Calculated properties

PBEsol+SOC run on MoCoRh5Ga (#47) (remark: doubtful: it includes the strain energy of another functional's geometry) finished: E_mix (ref. MoRh6Ga and MoCo6Ga, both P4/mmm) = 9.553 meV/atom